Calculated properties

hexagonal HgCuAl₂O₄ (mercury copper aluminum oxide) in No. 187 was studied in GGA-PBE, where its volume equals 12 Å³ per atom.
orthorhombic Hf₃Ru₂CoAs₃ (hafnium ruthenium cobalt arsenide) in No. 38 was studied in r2SCAN meta-GGA, where its density of states within about 0.2 eV of the Fermi level equals 0.462 states/eV per atom.
tetragonal Pb₂FeTaO₆ (lead iron tantalum oxide) in No. 123 was studied in PET-OMat-S (machine-learned potential), where its elastic constant C44 equals 64.90 GPa, its Poisson's ratio (Hill average) equals 0.289, its longitudinal speed of sound in a polycrystal equals 5.305 km/s, its transverse speed of sound in a polycrystal equals 2.892 km/s and its elastic Debye temperature equals 406.3 K.
rhombohedral ScInGa₂O₆ (scandium indium gallium oxide) in No. 146 was studied in SevenNet-l3i5 (machine-learned potential), where its shear modulus (Hill average) equals 66.00 GPa, its Young's modulus (Hill average) equals 174.1 GPa, its elastic constant C11 equals 291.0 GPa, its elastic constant C12 equals 148.1 GPa, its elastic constant C13 equals 94.84 GPa and its elastic constant C33 equals 218.2 GPa.
K2NiV2O7 in P2 was studied in PBE+U, where its volume equals 18 Å³ per atom.
LiMnAsO4 in I-4 (+1.6% uniaxial strain along [001], other dimensions held) was studied in GGA-PBE, where its magnetic moment equals 0.7 μB per atom.
rhombohedral CdZn₃Te₄ (cadmium zinc telluride) in No. 160 was studied in TPSS (remark: doubtful: it includes the strain energy of another functional's geometry), where its formation energy equals -0.4 eV per atom.
Within LAK, tetragonal Zr₃Ti₃In₂C₂ (zirconium titanium indium carbide) in No. 99 is found to have a density of states within about 0.2 eV of the Fermi level of 0.580 states/eV per atom.
Within GGA-PBEsol, rhombohedral KLaNBr in No. 160 (biaxially strained by +1.6% in the (11-20) plane, cell otherwise fixed) is found to have a lowest optical phonon at the zone centre (negative if imaginary) of 65.80 cm⁻¹, a mean electronic relative permittivity of 4.865 and a long-wavelength refractive index (mean over directions) of 2.206.
Within DFT-LDA, monoclinic HfPtS₂Se₂ in No. 6 (sheared by +3% between the [010] and [100] axes) is found to have an energy relative to the unstrained cell of 0.794 meV/atom and a shear stress of 0.416 GPa.
A sheet of SnCl2 was studied in HSE06@PBE, where its calculated band gap equals 3.2 eV.
Within GGA-PBE, hexagonal K₅NaSe₃ (potassium sodium selenide) in No. 189 (in the Rb₅NaSe₃ lattice) (remark: doubtful) is found to have a hole mass (harmonic mean over directions) of 1.549 m_e.
W2MoReTe8 in Pm (-0.8% biaxial strain in the (001) plane) was studied in PBE+D3(BJ), where its density of states within about 0.4 eV of the Fermi level equals 0.373 states/eV per atom, its energy relative to the unstrained cell equals 1.483 meV/atom and its mean in-plane stress, positive in tension equals -1.216 GPa.
orthorhombic BiSbSe₃ in No. 71 was studied in MACE-MPA-0 (machine-learned potential), where its volume equals 28 Å³ per atom.
tetragonal Ti-Ru-Cu compound Ti₂RuCu in No. 99 was studied in PET-OMat-S (machine-learned potential), where its lowest optical phonon at the zone centre (negative if imaginary) equals 141.3 cm⁻¹.
Within DFT-LDA, trigonal CuSb₂GaS₅ in No. 156 is found to have a density of states within about 0.2 eV of the Fermi level of 0.186 states/eV per atom.
monoclinic Cd₃AlGaSnO₈ in No. 8 ((010) biaxial strain, ε = +2%) was studied in GGA-PBE (remark: doubtful), where its hole mass (harmonic mean over directions) equals 2.491 m_e.
Within vdW-DF-cx, hexagonal ScN (scandium nitride) in No. 194 (sheared by +3.38% between the [0001] and [1-100] axes) is found to have a calculated smallest direct gap of 1.092 eV. Experimentally, unstrained ScN (rock-salt, Fm-3m) has a smallest direct gap of 2.1 eV.
griceite (LiF) ((001) biaxial strain, ε = +0.5%) was studied in GGA-PBE, where its lowest optical phonon at the zone centre (negative if imaginary) equals 257.2 cm⁻¹, its mean electronic relative permittivity equals 2.043, its long-wavelength refractive index (mean over directions) equals 1.429 and its birefringence (extraordinary less ordinary index) equals 0.000. In the lab, unstrained LiF (Fm-3m) shows an electronic permittivity of 1.96 and a refractive index of 1.392 (at 632.8 nm).
Within GGA-PBE, tetragonal Cu₂HgSiSe₄ in No. 82 is found to have a lattice constant a of 5.709 Å, a lattice constant c of 11.46 Å, a density of 5.971 g/cm³, a mean distance to the nearest neighbour of 2.413 Å, a shortest distance from Si to its first shell of neighbours of 2.345 Å and a longest distance from Si to its first shell of neighbours of 2.345 Å. In the lab, Cu2HgSiSe4 (wurtz-stannite, Pmn21) shows a density of 6.248 g/cm³ (300 K, X-ray).
trigonal NbMoSe₃Te in No. 156 was studied in MS2, where its density of states within about 0.2 eV of the Fermi level equals 0.570 states/eV per atom.
Within DFT-LDA, rhombohedral Sr₃Mo₂O₉ (strontium molybdenum oxide) in No. 167 (at p = 3 GPa) is found to have a change in volume of -2.722 %.
monoclinic MgPb₄Se₃Te₂ in No. 8 (sheared by +1.5% between the [100] and [010] axes) was studied in GGA-PBE, where its hole mass (harmonic mean over directions) equals 0.205 m_e, its energy relative to the unstrained cell equals 0.278 meV/atom and its shear stress equals 0.199 GPa.
YGaAlN3 in P21 (+2.4% uniaxial strain along [010], other dimensions held) was studied in PET-OMAD-S (machine-learned potential), where its energy relative to the unstrained cell equals 5.543 meV/atom and its uniaxial stress, positive in tension equals 5.656 GPa.